DFT results

[vdW-DF2] BH₃ over Ru(0001) partly covered by a (2×2) O adlayer of one-quarter monolayer in hcp threefold hollows, adsorbed as the whole molecule, 0.99 per square nanometre (remark: not checked against measurements; at best metastable, as a reacted form is lower in r2SCAN+rVV10): adsorption energy referenced to half a gas-phase B₂H₆ molecule = -0.36 eV
[r2SCAN+rVV10] unsupported (001) nanosheet comprising 6 cationic layers of orthorhombic Pbcn-HfO₂, indexed with a = 4.9 Å, b = 5.7 Å, c = 5.2 Å, coverage of 2 H₂O per 28 Å² on each surface (remark: not checked against measurements): average bond length d_avg in cation layer 1 from the surface (mean of both sides of the slab) = 2.081 Å, average bond length d_avg in cation layer 2 from the surface (mean of both sides of the slab) = 2.083 Å, average bond length d_avg in cation layer 3 from the surface (mean of both sides of the slab) = 2.081 Å
[optB88-vdW//PBE0-D3(BJ)] gas-phase reaction CH3C(O)CHCO → OCCHCO + CH3 (remark: not checked against measurements): molar reaction enthalpy at 298 K = 324.2 kJ/mol
[r2SCAN-D4/SMD//B3LYP-D4] Al-O bond breaking by HF₂⁻(aq) in Al₂O₃ modeled as an Al(OH)F(H₂O)-OAl(OH)₂(H₂O) cluster, 3 additional explicit water molecules, 1 M etchant, pathway in which the metal first binds the incoming group (remark: this method missed its lab check; includes the metal's uptake of water; the metal may hold too few waters; forms with a further bridge, which can be much lower, were left out): Gibbs free energy change from the separated reactants to the product complex at 25 °C = -67.8 kJ/mol
[r2SCAN+rVV10+SOC] Cd substituting for W in free-standing monolayer 2H-WSe₂ (remark: such values missed their lab check): (−1/−2) level relative to the valence band maximum = 1.71 eV, (−1/−2) level's depth below the conduction band minimum = -0.30 eV, position of the -1/-2 defect transition level relative to E_vac = -3.38 eV
[optB88-vdW//rev-vdW-DF2] atomic O adsorbed on Ni-terminated δ-Ni2Si(100) (axes b < a < c) (remark: the same calculation in rev-vdW-DF2 missed its lab check): formation energy (reference species: H₂O(g), H₂(g)) = -0.35 eV
[PBE0-D3(BJ)//ωB97X-D3(BJ)] gas-phase reaction WF6 + Si(NH2)4 → W(NHSi(NH2)3)F5 + HF, second reactant: a molecular model of an amino group; surface modeled: silicon nitride (remark: not checked against measurements; another of the model's groups binds in the highest saddle, which may lie too low): enthalpy of activation at 298 K (singlet pathway, from separated reactants) = 55.3 kJ/mol
[r2SCAN-D4//ωB97X-D3(BJ)] gas-phase dissociative ionization e⁻ + InMe2(O2CH) → InMe(O2CH)⁺ + CH3 + 2 e⁻ (remark: not checked against measurements): thermodynamic threshold (T = 0 K) = 9.35 eV
[ωB97X-D3(BJ)] gas-phase protolysis Rh(C2H4)2(acac) + CH3OH → Rh(C2H4)2(CH3O) + Hacac, Hacac: acetylacetone (enol), acac: acetylacetonate: r(Rh–O) of the reacting bond in the first reactant = 2.05 Å, Mayer bond order in reactant 1 of the Rh–O bond involved in the reaction = 0.72, Hirshfeld atomic charge on rhodium in reactant 1 = 0.36 e, r(H-O) for the reacting bond of reactant 2 = 0.96 Å, H–O Mayer bond order in the second reactant (reacting bond) = 0.98
[ωB97M-V//ωB97X-D3(BJ)] the gas-phase dissociation ScCl2(NEtMe) → ScCl(NEtMe) + Cl (remark: not checked against measurements): bond dissociation energy (BDE) at 0 K = 5.32 eV
[LAK ΔSCF on r2SCAN geometries] amorphous InGaZnO4 of low density (5.24 g/cm³), Ga atom (neighbours O at 1.80, 1.86 and 1.88 Å; H at 1.65 Å; nearest metal Zn at 2.99 Å; 1.65 Å from the defect) at an O vacancy holding one H (charge +1; as H on metal; the missing O was bonded to 2 Ga and 1 Zn; nearest metals Ga at 1.7 Å, Ga at 1.8 Å, Zn at 3.4 Å, Ga at 3.9 Å and In at 3.9 Å) (remark: not checked against measurements; a learned potential made the glass; without the cell's charged background, about 0.2 eV higher per unit of positive charge): Ga 2p binding energy relative to the average for gallium in the defect-free film = 0.18 eV
[r2SCAN] an O vacancy with added N near the interface of amorphous Al2O3 on amorphous InGaZnO4, 1.6 Å into the amorphous InGaZnO4 from interface 2 (remark: one site in one model; includes a wider rearrangement of the stack; not checked against measurements): energy released on binding a free N atom, with the defect in charge state +1 both before and after = 2.93 eV